{"compound": "orthorhombic silicon dioxide", "space_group": "Pna21", "system": "biaxial ε∥ = +3%, (001) plane", "method": "DFT (PBE)", "longest distance from Si to its first shell of neighbours [Å]": 1.628, "strain normal to the (001) plane [%]": -0.217}
{"compound": "orthorhombic MoGeSi", "space_group": "Cmmm", "system": "ε_[001] = -2.4%, uniaxial", "method": "DFT (PBE)", "longest distance from Si to its first shell of neighbours [Å]": 2.756, "mean transverse strain [%]": 0.370}
{"compound": "orthorhombic SiSn", "space_group": "Pmma", "system": "biaxial ε∥ = -1.2%, (100) plane", "method": "DFT (PBEsol)", "longest distance from Si to its first shell of neighbours [Å]": 2.568, "strain normal to the (100) plane [%]": 0.720}
{"compound": "triclinic Si2As3PO14", "space_group": "P1", "system": "biaxial ε∥ = +1%, (001) plane", "method": "DFT (PBEsol)", "longest distance from Si to its first shell of neighbours [Å]": 1.827, "strain normal to the (001) plane [%]": -0.662}